DFT (PBEsol) predicts that ordered ZnS<sub>0.5</sub>Se<sub>0.5</sub> (P3m1, No. 156) has a hole mass (harmonic mean over directions) of 0.340 m_e.

DFT (PBEsol) predicts that B8 magnesium telluride (+1% biaxial strain in the (10-10) plane) has a hole mass (harmonic mean over directions) of 0.312 m_e, an energy relative to the unstrained cell of 1.346 meV/atom and a mean in-plane stress, positive in tension of 0.857 GPa.

DFT (PBE) predicts that hexagonal tungsten(VI) oxide (P6/mmm, No. 191) (+4.5% shear strain between [11-20] and [1-100]) (remark: doubtful) has a hole mass (harmonic mean over directions) of 1.952 m_e.

r2SCAN meta-GGA gives cubic perovskite BTO a hole mass (harmonic mean over directions) of 1.151 m_e.

r2SCAN meta-GGA predicts that BeLaSbO (P4/nmm, No. 129) has a hole mass (harmonic mean over directions) of 0.286 m_e.

DFT-LDA gives Bi6Se2Te7 (C2/m) a hole mass (harmonic mean over directions) of 0.173 m_e.

mBJ predicts that AgLuSe<sub>2</sub> (P2<sub>1</sub>2<sub>1</sub>2<sub>1</sub>, No. 19) has a hole mass (harmonic mean over directions) of 0.665 m_e.

rev-vdW-DF2 predicts that CdSn2GeO4 (Cm) (at 3 GPa) has a hole mass (harmonic mean over directions) of 1.470 m_e.

DFT-LDA gives ordered Ge<sub>1.5</sub>Si<sub>1.5</sub>N<sub>4</sub> (Cc, No. 9) (-1.2% biaxial strain in the (001) plane) (remark: doubtful) a hole mass (harmonic mean over directions) of 1.477 m_e.

DFT (PBEsol) gives Zn<sub>5</sub>MgO<sub>6</sub> (R3, No. 146) (-1% biaxial strain in the (0001) plane) a hole mass (harmonic mean over directions) of 0.575 m_e, an energy relative to the unstrained cell of 1.694 meV/atom and a mean in-plane stress, positive in tension of -2.134 GPa.

RPBE predicts that Sn3Ge2SiN8 (Pm) (-1.5% uniaxial strain along [100]) (remark: doubtful) has a hole mass (harmonic mean over directions) of 1.775 m_e.

DFT (PBEsol) predicts that GeSiS2Se2 (C2) (+1% uniaxial strain along [001]) has a hole mass (harmonic mean over directions) of 1.036 m_e, an energy relative to the unstrained cell of 0.209 meV/atom and a uniaxial stress, positive in tension of 0.270 GPa.

r2SCAN+D3(BJ) predicts that Ga<sub>3</sub>In<sub>3</sub>S<sub>2</sub>Se<sub>4</sub> (Cm, No. 8) (-2% uniaxial strain along [100]) has a hole mass (harmonic mean over directions) of 0.299 m_e, an energy relative to the unstrained cell of 1.047 meV/atom and a uniaxial stress, positive in tension of -0.573 GPa.

r2SCAN meta-GGA gives TiZrO4 (R-3m) (at 10 GPa) a hole mass (harmonic mean over directions) of 0.729 m_e.

DFT (PBE) gives TiSnPb<sub>2</sub>O<sub>6</sub> (Pmm2, No. 25) (remark: doubtful) a hole mass (harmonic mean over directions) of 0.696 m_e.

TPSS gives cubic SZO (remark: doubtful) a hole mass (harmonic mean over directions) of 1.254 m_e.